DFT results

gas-phase reaction Al(CH3)3 + Si(O)(OSiH3)2 → Al(OSi(CH3)(OSiH3)2)(CH3)2, second reactant: a molecular model of a silanone, which is an Si=O; surface modeled: silica / ωB97X-D3(BJ) (remark: the new group bends back onto the metal, which a surface may not allow) / Hirshfeld charge on the Al in the product 0.55 e / Hirshfeld charge on the Si at the reaction site in the product 0.55 e